Computed values

formula  system  theory  remark  result
a-HfO₂ (6.7 OH/nm²)  reaction Ru(tmm)(CO)3 → Ru(tmm)(CO)2* + CO (Ru(tmm)(CO)3 = tricarbonyl(trimethylenemethane)ruthenium) at a full inhibitor layer of bis(dimethylamino)dimethylsilane (bound by SiMe2(NMe2)2 + H* → SiC4H12N* + C2H7N; 1.7 per nm²), slab cell with a surface area of 1.19 nm²  HSE06-D3(BJ)//r2SCAN+rVV10  not checked against measurements; one patch of a glass that a learned potential made  transition-state energy referenced to the reactants at infinite separation 1.38 eV; activation energy from the adsorbed state 2.00 eV; inhibitor-induced shift in transition-state energy (inhibited minus uninhibited surface, each at its best site) 0.67 eV; reaction energy before product desorption, relative to the separated reactants 1.32 eV; reaction energy between isolated reactants and isolated products 1.39 eV
a-SiO₂ (4.1 OH/nm²)  reaction O-[C3H9Si]* + HfI4 → O-HfI3* + [C3H9Si]I at a full inhibitor layer of (dimethylamino)trimethylsilane (bound by SiMe3(NMe2) + H* → SiC3H9* + C2H7N; 2.8 per nm²), slab cell with a surface area of 1.45 nm²  ωB97M-V//r2SCAN+rVV10  not checked against measurements; one patch of a glass that a learned potential made; the slab has a lower form  transition-state energy referenced to the reactants at infinite separation 1.19 eV; activation energy from the adsorbed state 1.75 eV; reaction energy before product desorption, relative to the separated reactants -0.51 eV; reaction energy between isolated reactants and isolated products -0.57 eV
β-Si3N4(0001) with 6.0 OH and 6.0 NH per nm²  reaction OH* + aniline → NHPh* + H2O, 1.50 nm² cell  ωB97M-V//r2SCAN+rVV10 with a CCSD(T) cluster correction  r2SCAN+rVV10 missed its lab check on barriers; the slab has a lower form  transition-state energy referenced to the reactants at infinite separation 1.88 eV
bare ruthenium(0001)  reaction RuO4 → RuO3* + O* at a full inhibitor layer of 2,2,6,6-tetramethyl-3,5-heptanedione (enol) (bound by Hthd → C11H19O2* + ½ H2; 1.9 per nm²), slab cell with a surface area of 1.57 nm²  r2SCAN+rVV10  not checked against measurements; from a constrained structure, not a true saddle; the inhibitors move aside, over an unknown barrier; the top may be a constrained point on the way into the layer  transition-state energy referenced to the reactants at infinite separation -0.97 eV; inhibitor-induced shift in transition-state energy (inhibited minus uninhibited surface, each at its best site) 4.30 eV
bare tungsten(110)  reaction Mo(MeCp)(CO)2(NO) → Mo(MeCp)(CO)(NO)* + CO* (Mo(MeCp)(CO)2(NO) = dicarbonyl(methylcyclopentadienyl)(nitrosyl)molybdenum) at a full inhibitor layer of acetic acid (bound by AcOH → C2H3O2* + ½ H2; 7.4 per nm²), less one molecule per cell,, slab cell with a surface area of 1.48 nm²  rev-vdW-DF2//r2SCAN+rVV10  not checked against measurements; other bonds change too; the inhibitors move aside, over an unknown barrier; the top may be a constrained point on the way into the layer  transition-state energy referenced to the reactants at infinite separation 2.52 eV; inhibitor-induced shift in transition-state energy (inhibited minus uninhibited surface, each at its best site) 8.31 eV
clean (100) surface of TiN  reaction Mo(PhEt)2 → Mo(PhEt)* + PhEt* (Mo(PhEt)2 = bis(ethylbenzene)molybdenum) at a full inhibitor layer of acetylacetone (enol) (bound by Hacac → C5H7O2* + ½ H2; 3.4 per nm²), slab cell with a surface area of 1.78 nm²  rev-vdW-DF2//r2SCAN+rVV10  not checked against measurements; a surface atom is drawn up, over an unknown barrier; from a constrained structure, not a true saddle  transition-state energy referenced to the reactants at infinite separation 7.61 eV; activation energy from the adsorbed state 8.20 eV; inhibitor-induced shift in transition-state energy (inhibited minus uninhibited surface, each at its best site) 7.40 eV
amorphous Al2O3 with 7.2 OH per nm²  reaction O-H* + Ru(EtCp)2 → O-Ru(EtCp)* + EtCpH (Ru(EtCp)2 = bis(ethylcyclopentadienyl)ruthenium) at a full inhibitor layer of bis(dimethylamino)dimethylsilane (bound by SiMe2(NMe2)2 + H* → SiC4H12N* + C2H7N; 1.8 per nm²), 1.11 nm² cell  ωB97M-V//r2SCAN+rVV10  not checked against measurements; one patch of a glass that a learned potential made; the slab has a lower form  transition-state energy referenced to the reactants at infinite separation 2.91 eV; activation energy from the adsorbed state 3.72 eV; inhibitor-induced shift in transition-state energy (inhibited minus uninhibited surface, each at its best site) 1.88 eV; reaction energy before product desorption, relative to the separated reactants 2.47 eV; reaction energy between isolated reactants and isolated products 3.13 eV
Si₂N₂O in non-crystalline form  reaction Si-O + HBr → Si-Br + H-O of one molecule with one Si-O bond, typical-bond average, N = 3  rev-vdW-DF2 on r2SCAN+rVV10 geometries  barely checked against measurements; a learned potential made the glass; probably about 0.2 eV too low, to judge by coupled cluster on molecules; many such bonds gave no path; at some sites the attacked bond doesn't fully break  energy of the transition state with respect to the separated reactants (free molecule and glass) 3.41 eV; reaction barrier measured from the molecule's most stable state beside the bond 1.30 eV
H-free amorphous silicon oxycarbide with 9 at.% C (Si₄₂C₁₀O₆₄ model)  reaction Si-C + HF → Si-F + H-C of one molecule with one Si-C bond, typical-bond average, N = 3  r2SCAN on r2SCAN+rVV10 geometries  barely checked against measurements; the glass is a bond-switching model; probably about 0.2 eV too low, to judge by coupled cluster on molecules  energy of the transition state with respect to the separated reactants (free molecule and glass) 2.12 eV; reaction barrier measured from the molecule's most stable state beside the bond 2.20 eV
bare molybdenum(110)  reaction SiH2(NEt2)2 → SiH(NEt2)2* + H* (SiH2(NEt2)2 = bis(diethylamino)silane) at a full inhibitor layer of (dimethylamino)trimethylsilane (bound by SiMe3(NMe2) → SiC5H14N* + ½ H2; 2.0 per nm²), slab cell with a surface area of 1.54 nm²  r2SCAN+rVV10  not checked against measurements; the inhibitors move aside, over an unknown barrier; the top may be a constrained point on the way into the layer  transition-state energy referenced to the reactants at infinite separation -0.03 eV
bare copper(111)  reaction C2H3O2* + H2O → AcOH + OH* at a full inhibitor layer of acetic acid (bound by AcOH → C2H3O2* + ½ H2; 6.7 per nm²), slab cell with a surface area of 1.48 nm²  RPBE//r2SCAN+rVV10  r2SCAN+rVV10 missed its lab check on layers' densities and losses  transition-state energy referenced to the reactants at infinite separation 1.11 eV; reaction energy before product desorption, relative to the separated reactants 0.56 eV; reaction energy between isolated reactants and isolated products -0.18 eV; reaction energy for desorption of the gaseous product -0.74 eV
a-Ta₂O₅ (4.7 OH/nm²)  reaction [C4H9O3P]H* + MoO2Cl2 → [C4H9O3P]MoO2Cl* + HCl at a full inhibitor layer of butylphosphonic acid (bound by BuPO3H2 + OH* → PC4H10O3* + H2O; 4.7 per nm²), slab cell with a surface area of 1.27 nm²  ωB97M-V//r2SCAN+rVV10  not checked against measurements; one patch of a glass that a learned potential made; the slab has a lower form  transition-state energy referenced to the reactants at infinite separation 0.24 eV; activation energy from the adsorbed state 0.78 eV; reaction energy before product desorption, relative to the separated reactants 0.18 eV; reaction energy between isolated reactants and isolated products -0.08 eV